Computed values

a single Mg adatom at a close-packed step of Nb(110) was studied in r2SCAN+rVV10 (remark: this method missed its lab check on barriers; the slab's magnetism may be an artefact), where its E_d for hopping along the lower side of the step edge equals 0.135 eV.
a single Al adatom at a B step (with a triangular microfacet), with Mn in every second site of its edge, of Al(111) was studied in r2SCAN+rVV10 (remark: this method missed its lab check on barriers; the added element's arrangement is assumed), where its E_d for hopping along the lower side of the step edge equals 0.501 eV, its step-descent barrier by hopping, from the upper step edge equals 0.307 eV and its descent saddle-point energy for the exchange mechanism, relative to the upper-edge adsorption site equals 0.092 eV.